Computed values

monoclinic Bi2InSbSTe5 (space group Pm)
functional: mBEEF
remark: doubtful: it includes the strain energy of another functional's geometry
energy relative to the composition-weighted average of Bi2Sb2STe5 and Bi2In2STe5 in their P2/m forms: -9.937 meV per atom